Computed values

the nickel Σ5(310) tilt boundary with chlorine as a segregated impurity was studied in PBE, where its grain boundary energy equals -0.261 J/m2, its average segregation energy equals -1.88 eV per solute, its embrittlement potency equals 2.85 eV per solute and its segregation energy E_seg of the most weakly bound solute atom equals -1.88 eV.
orthorhombic Ba4Ge4H [No. 26] was studied in r2SCAN+rVV10, where its crystallographic density Dx equals 5.32 g/cm^3, its signed distance to the hull of all other phases (positive above) equals 2 meV atom⁻¹, its E_coh equals 3.77 eV atom⁻¹ and its D(EF) equals 0.11 per eV per atom.
tetragonal Li2CdCl4 [No. 121] (no spin) was studied in r2SCAN meta-GGA, where its volume equals 24.7 Å³ per atom.
Within r2SCAN meta-GGA, orthorhombic NaGa2F7 [No. 74] is found to have a volume of 13.5 Å³ per atom.
Within r2SCAN+rVV10, a (101)-oriented orthorhombic barium carbodiimide surface [No. 58] is found to have a specific surface energy of 0.44 J/m2.
Within r2SCAN meta-GGA, tetragonal sodium bismuth tetrafluoride [No. 123] is found to have a volume of 14.2 Å³ per atom.
the Pt/Ir(111) surface (T = 170 °C, p = 10000 Pa) was studied in RPBE (remark: counted from water less hydrogen), where its ΔE_O equals 2.00 eV.
monoclinic TaS2I2 [No. 12] was studied in HSE06+D3, where its enthalpy of formation equals -0.69 eV atom⁻¹.
Within HSE06+D3, tetragonal ThZnAsN [No. 129] is found to have a calculated minimum vertical gap between the valence and conduction bands of 0.88 eV, a crystallographic density Dx of 8.96 g/cm^3 and a signed distance to the hull of all other phases (positive above) of -179 meV atom⁻¹.
Within rev-vdW-DF2, tausonite (strontium titanium oxide) is found to have a crystallographic density Dx of 5.09 g/cm^3. When SrTiO3 (Pm-3m) is measured, the density is 5.13 g/cm³ (isometric, single crystal).
Within HSE06 hybrid DFT, tetragonal Li4PbS4 [No. 121] is found to have a calculated minimum vertical gap between the valence and conduction bands of 2.75 eV.
Within r2SCAN meta-GGA, a (001)-oriented orthorhombic LuYTi4Ge2 surface [No. 38] is found to have a specific surface energy of 0.92 J/m2.